Simulation summary

Formula	Space group	Method	V/N [Å³/atom]
InAlPSb	No. 156	PET-OMat-S (machine-learned potential)	28.0
Ba2ZrSnO6	No. 225	PBE	14.8
SnSeS	No. 1	PET-OMAD-S+D3(BJ) (machine-learned potential)	22.3
ZrTiSi2	Pmc21	SevenNet-0 (machine-learned potential)	16.5
L12 AlCu3	-	r²SCAN	12.1
Pb4Te3S	No. 221	PW91	33.3
Zn2SeTe	P3m1	LDA	24.4
Pt12GaGeSn2	I4/mmm	PBE	16.1
SiGe	Imm2	GFN1-xTB (tight binding)	23.1
Sr2TeSe	No. 123	PBEsol	33.2
MoRu3	No. 225	RPBE	14.9
Hg2SeTe	No. 156	LDA	30.9
HfSnO4	No. 12	SevenNet-l3i5 (machine-learned potential)	14.2
LuZrPt2Au2	No. 8	PBE	18.9
Ga2AlAsSb2	Imm2	PET-MAD-S 1.6 (machine-learned potential)	26.9
GaAlN2	P3m1	PBEsol	10.9